[rev-vdW-DF2] stepped Mo(321) with one top-plane Mo atom replaced by Sn: height of Sn above the clean surface's top atoms = 0.48 Å, displacement of Sn from the lattice site = 0.49 Å, distance from Sn to the nearest Mo = 2.80 Å, Bader charge of Sn = -0.20 e, largest displacement of a host atom = 0.12 Å
[rev-vdW-DF2] Sn in place of one Ni atom 4.0 Å below the ferromagnetic Ni(111) surface: height of Sn above the clean surface's top atoms = -3.95 Å, displacement of Sn from the lattice site = 0.06 Å, distance from Sn to the nearest Ni = 2.52 Å, Bader charge of Sn = 0.59 e, change in the slab's magnetic moment = -2.6 μB, largest displacement of a host atom = 0.16 Å
[rev-vdW-DF2] substitutional Sn at a top-layer Si site of Co/Si-terminated CoSi2(110): height of Sn above the clean surface's top atoms = 0.63 Å, displacement of Sn from the lattice site = 0.70 Å, distance from Sn to the nearest Co = 2.59 Å, distance from Sn to the nearest Si = 2.68 Å, Bader charge of Sn = 0.36 e, largest displacement of a host atom = 0.13 Å
[rev-vdW-DF2] Sn substituting for one Si atom at a depth of 1.5 Å in Si-terminated IrSi(011), b < a < c setting (remark: metastable, as the impurity lies lower away from the site): height of Sn above the clean surface's top atoms = -1.58 Å, displacement of Sn from the lattice site = 0.28 Å, distance from Sn to the nearest Ir = 2.60 Å, distance from Sn to the nearest Si = 2.75 Å, Bader charge of Sn = 0.83 e, largest displacement of a host atom = 0.42 Å
[rev-vdW-DF2] substitutional Sn at the Si site 0.6 Å below the Co/Si-terminated CoSi(100) surface, relaxed Sn position: off-site: height of Sn above the clean surface's top atoms = 0.81 Å, displacement of Sn from the lattice site = 1.46 Å, distance from Sn to the nearest Co = 2.41 Å, distance from Sn to the nearest Si = 2.80 Å, Bader charge of Sn = 0.36 e, largest displacement of a host atom = 0.14 Å
[rev-vdW-DF2] substitutional Sn at the Ta site 4.0 Å below the Al-terminated Al3Ta(110) surface, relaxed Sn position: off-site: height of Sn above the clean surface's top atoms = -3.09 Å, displacement of Sn from the lattice site = 0.88 Å, distance from Sn to the nearest Al = 2.76 Å, distance from Sn to the nearest Ta = 3.23 Å, Bader charge of Sn = -1.03 e, largest displacement of a host atom = 0.78 Å
[rev-vdW-DF2] Sn in place of one Co atom in the top plane of the ferromagnetic Co(0001) surface: height of Sn above the clean surface's top atoms = 0.75 Å, displacement of Sn from the lattice site = 0.75 Å, distance from Sn to the nearest Co = 2.63 Å, Bader charge of Sn = 0.23 e, change in the slab's magnetic moment = -2.6 μB, largest displacement of a host atom = 0.05 Å